DFT results

Zr<sub>3</sub>NiCu<sub>2</sub>Al<sub>3</sub> [No. 157], neutral antisite Cu on the Zr sublattice (CuZr), 27-atom cell, from the pure elements by PET-MAD-S 1.6 (machine-learned potential) → defect formation energy 2.36 eV
ScInSe<sub>2</sub> (11-20) [No. 160], 5.7 Å film by r²SCAN → E<sub>vac</sub> − E<sub>VBM</sub> 4.96 eV
chalcopyrite-type ZnGeP<sub>2</sub>, Ir dopant on a Zn site (IrZn), 1 in 8 by r²SCAN → unit cell dimension a 5.465 Å, c 10.63 Å, average of the 4 shortest interatomic distances from the doping site 2.258 Å, relative change in volume per atom -0.171 %
Pb4SnTe5 [I4/mmm], (100) surface, 4.5 Å film by r²SCAN → surface formation energy 0.21 J/m^2
Zr<sub>5</sub>Pt<sub>3</sub> [No. 193], Mo dopant on a Zr site (MoZr) (8-fold site), 1 in 20 by r2SCAN+rVV10+SOC (remark: doubtful: it includes the strain energy of another functional's geometry) → substitution energy E<sub>sub</sub> 0.46 eV
Mo<sub>3</sub>B<sub>2</sub> [No. 127], Mg dopant on a Mo site (MgMo) (12-fold site), 1 in 18 by SG4 → average DOS within approximately ±0.4 eV of the Fermi level 0.485 states/eV per atom
Co<sub>3</sub>Ni<sub>2</sub>O<sub>8</sub> (100) [No. 12], 13.3 Å film by r²SCAN → average DOS within approximately ±0.2 eV of the Fermi level 0.329 states/eV per atom, spin polarization near E<sub>F</sub> 52.10 %, largest local magnetic moment (spin contribution) 1.449 μ_B
ordered In<sub>0.125</sub>Ga<sub>0.375</sub>Al<sub>0.5</sub>Sb<sub>0.5</sub>As<sub>0.5</sub> [No. 1] by HSE06 → V/N 26.6 Å3/atom
MgHfAs<sub>2</sub> (11-20) [No. 160], 5.7 Å film by optB88-vdW → average DOS within approximately ±0.2 eV of the Fermi level 0.291 states/eV per atom
BaCuSn [No. 187], neutral antisite Cu on the Sn sublattice (CuSn), 24-atom cell by GGA-PBEsol → average DOS within approximately ±0.4 eV of the Fermi level 0.647 states/eV per atom
CaRu<sub>6</sub>P<sub>4</sub> [No. 187], neutral N at an interstitial site (N<sub>i</sub>), 33-atom cell, from the pure elements by BEEF-vdW (remark: doubtful: it includes the strain energy of another functional's geometry) → defect formation energy 1.95 eV
ordered Cd<sub>0.2</sub>Zn<sub>0.8</sub>Se<sub>0.4</sub>Te<sub>0.6</sub> (010) [No. 8], 6.3 Å film by r²SCAN → E<sub>vac</sub> − E<sub>VBM</sub> 5.64 eV
MgPt<sub>2</sub>Ga [No. 123], neutral antisite Mg on the Pt sublattice (MgPt), 32-atom cell, from the pure elements by GGA-PBEsol → defect formation energy 1.41 eV
PtTe<sub>2</sub> [No. 12] by rVV10 → unit cell dimension a 7.011 Å, lattice constant b 4.046 Å, c 6.402 Å
Zr<sub>3</sub>Rh<sub>2</sub>PdAl<sub>3</sub> (10-10) [No. 189], 6.2 Å film by r2SCAN+SOC (remark: doubtful: it includes the strain energy of another functional's geometry) → surface formation energy 2.16 J/m^2
Rb<sub>3</sub>NiF<sub>7</sub> [No. 127], O dopant on a F site (OF) (6-fold site), 1 in 28 by MS0 (remark: doubtful: differences from other cells or methods may come from unequal k-meshes, smearings or other settings) → largest local magnetic moment (spin contribution) 0.887 μ_B
In<sub>3</sub>Ga<sub>3</sub>P<sub>2</sub>As<sub>4</sub> [No. 21] by r²SCAN → electron effective mass m* 0.05 m_0
SrMgIn<sub>3</sub> (100) [No. 119], 7.0 Å film by r²SCAN (remark: doubtful) → average DOS within approximately ±0.2 eV of the Fermi level 0.671 states/eV per atom
L21 TaCo<sub>2</sub>Al, W dopant on a Co site (WCo), 1 in 16 by PBEsol+DMFT → max. long-lived d moment (PM state) 0.706 μ_B, largest instantaneous d-shell magnetic moment 1.499 μ_B
ordered Sr<sub>0.5</sub>Ca<sub>0.5</sub>Mg<sub>2</sub>O<sub>3</sub> [No. 12] by GGA-PBEsol → bulk modulus B 122 GPa
CsPtF6 [R-3m], (11-20) surface, 4.0 Å film by BLYP → calculated bandgap 0.00 eV
ScTiIr (010) [No. 62], 8.6 Å film by r²SCAN → average DOS within approximately ±0.2 eV of the Fermi level 1.095 states/eV per atom
BaPtGaSn<sub>2</sub> [No. 107], K dopant on a Ba site (KBa), 1 in 5 by r²SCAN → substitution energy E<sub>sub</sub> 1.88 eV
Ba<sub>3</sub>V<sub>2</sub>O<sub>8</sub> [No. 166], Zr dopant on a vanadium site (Zr<sub>V</sub>), 1 in 4 by r²SCAN → total spin magnetic moment of the cell 1 μ_B, largest local magnetic moment (spin contribution) 0.413 μ_B
LaTlSSe (11-20) [No. 160], 8.6 Å film by r²SCAN → E<sub>vac</sub> − E<sub>VBM</sub> 4.60 eV
SrZn2 [P6/mmm] by r²SCAN → enthalpy of formation -0.25 eV atom⁻¹
InAl2As2Sb [P3m1] by r²SCAN → unit cell dimension a 4.202 Å, c 20.93 Å
ordered IrGa<sub>0.2</sub>Al<sub>0.8</sub> [No. 123], neutral Ir vacancy defect (VIr) (site 1 of 3), 40-atom cell, from the pure elements by r2SCAN+D3(BJ)-ATM → defect formation energy 1.56 eV
BaYPt2 [P4/mmm] by r²SCAN → calculated bandgap 0.00 eV
Cd<sub>3</sub>STe<sub>2</sub> [No. 44], neutral S vacancy defect (VS), 30-atom cell, from the pure elements by SCAN+rVV10 (remark: doubtful: it includes the strain energy of another functional's geometry) → defect formation energy 2.89 eV
CaPd<sub>2</sub>InGa [No. 129] by PET-OMat-S (machine-learned potential) → enthalpy of formation -0.69 eV atom⁻¹
Hf<sub>2</sub>ZrTiAsS<sub>7</sub> [No. 1], middle pair by rev-vdW-DF2 (remark: doubtful: it includes the strain energy of another functional's geometry) → pair binding energy (negative = bound) -0.081 eV